Simulation summary

According to MS2, HfZrTiN$_3$ (hafnium zirconium titanium nitride) in P3m1 has a DOS near E$_F$ (about ±0.4 eV) of 0.339 states/eV per atom.